amorphous InGaZnO4 of low density (5.24 g/cm³), O atom (of those within 4 Å) whose 1s level changes most at an O vacancy (charge 0) / LAK with a full core hole on r2SCAN geometries (remark: such values missed their lab check; a learned potential made the glass; some sites include a lasting rearrangement of the glass) / shift of the centroid of the O K-edge absorption (relative to the same atom without the defect, mean over 17 sites): 0.05 eV / shift of the centroid of the O K-edge absorption (relative to the same atom without the defect, lowest of 17 sites): -0.27 eV / shift of the centroid of the O K-edge absorption (relative to the same atom without the defect, highest of 17 sites): 0.52 eV / scatter (1σ) of the shift of the centroid of the O K-edge absorption (over 17 sites): 0.23 eV / shift of the centroid of the O K-edge absorption (relative to the same atom without the defect, mean over the 4 sites where it's bonded to 1 In and 2 Ga): 0.25 eV / shift of the centroid of the O K-edge absorption (relative to the same atom without the defect, mean over the 3 sites where it's bonded to 1 In, 1 Ga and 1 Zn): -0.01 eV
CH2OH* on Si-terminated PtSi(011) (setting with b < a < c) / rev-vdW-DF2 / net Bader charge on the adsorbate: -0.56 e / work function change on adsorption (one adsorbate per 1.58 nm²): 0.01 eV / highest harmonic wavenumber of the adsorbate: 3563 cm-1